DFT results

Task: estimate the DFT-PBEsol result for a Ga_Cd center (site 1 of 3) in trigonal ordered Cd0.75Zn0.25Se (P3m1) (1/12 substitution).
Answer: substitution energy 0.71 eV

Task: estimate the DFT-PBE result for a Ga_Si center in MnP-type nickel monosilicide (1/16 substitution).
Answer: substitution energy 0.24 eV

Task: estimate the vdW-DF-C09 result for O substituting for C in Hf3CN2 (P-3m1) (1 in 4) (remark: doubtful: it includes the strain energy of another functional's geometry).
Answer: substitution energy -3.23 eV

Task: estimate the DFT-r2SCAN result for a P_S center (next to 3 W) in hexagonal NbWS4 (P-6m2) (1/16 substitution) (remark: doubtful: it includes the strain energy of another functional's geometry).
Answer: substitution energy 1.86 eV